Simulation summary

GGA-PBEsol predicts that YScB4 [Immm, no. 71] has an average distance from Y to its 12 nearest neighbors of 2.610 Å.

GGA-PBEsol gives YHf [C2/m, no. 12] an average distance from Y to its 12 nearest neighbors of 3.311 Å and an average distance from Hf to its 12 nearest neighbors of 3.292 Å.